First-principles data

Calculations on Al₂In₂SbTe₃ [Imm2, #44] with r2SCAN yield a volumetric mass density of 6.024 g/cm³, an average nearest-neighbor distance of 2.883 Å, a unit-cell parameter a of 5.992 Å, a b of 6.062 Å, a c lattice constant of 11.96 Å and an In–neighbour distance averaged over the 6 closest atoms of 3.057 Å.

With r2SCAN, we obtain for ordered Ta₀.₇₅Nb₀.₂₅Co₃ [Im-3m, #229] a volumetric mass density of 11.93 g/cm³, an average nearest-neighbor distance of 2.545 Å, a unit-cell parameter a of 7.203 Å, a Ta–neighbour distance averaged over the 12 closest atoms of 2.547 Å and a Nb–neighbour distance averaged over the 12 closest atoms of 2.545 Å.

Calculations on KCdFBrCl [Pm] with HSE06 yield a volumetric mass density of 3.380 g/cm³, an average nearest-neighbor distance of 2.465 Å, a unit-cell parameter a of 7.469 Å, a b of 4.067 Å, a c lattice constant of 9.878 Å and a cell angle beta (conventional cell) of 110.6 deg.

With r2SCAN, we obtain for In₃Te₂SeS [P-1, #2] a volumetric mass density of 6.093 g/cm³, an average nearest-neighbor distance of 2.780 Å, a unit-cell parameter a of 7.014 Å, a b of 8.157 Å, a c lattice constant of 8.217 Å and a S–neighbour distance averaged over the 5 closest atoms of 2.815 Å.